Formula & Space group & Functional & Mean atomic volume [Å³ per atom] \\
\hline
La3Mg3AuTl2 & P-62m & r²SCAN & 27.6 \\
V8Ga & I4/mmm & r²SCAN & 13.6 \\
LiYOTe & P4/nmm & r²SCAN & 19.4 \\
K3MgBr5 & I4/mcm & r2SCAN+rVV10 & 31.7 \\